DFT results

According to HSE, CuPtAl3 in P2/m (1 + 1 superlattice) has a calculated bandgap of 0.00 eV. According to r²SCAN+rVV10, orthorhombic Ca2 N3 P1 in Cmc2_1 (remark: doubtful) has a m_e* of 0.88 mₑ.